Simulation summary

With HISS, we obtain for orthorhombic ScTiNi in Pnma a calculated band gap of 0.00 eV.

Calculations on the (100) surface of CdHgSSe in Pmn21 (10.6 Å film) with HSE06 yield a calculated band gap of 1.84 eV.

Calculations on monoclinic RhAg$_2$F$_8$ in C2/m with PBEsol yield a calculated band gap of 0.00 eV.

With HISS, we obtain for the (110) surface of MgSO4 in I41/amd (7.0 Å film) a calculated band gap of 8.05 eV.

With HISS, we obtain for the (010) surface of In2HfSiO7 in Cm (8.8 Å film) a calculated band gap of 5.13 eV.

With HSE06, we obtain for trigonal VSiGe in P3$_2$12 a calculated band gap of 0.00 eV.

With HSE06, we obtain for cubic Mn$_3$Ge in Pm-3n a calculated band gap of 0.00 eV. Measurements on Mn3Ge (phase not stated) find a band gap of 0 eV (a metal, no gap).

With HSE06, we obtain for BaSr2Fe3O9 in P-3m1 a calculated band gap of 0.00 eV.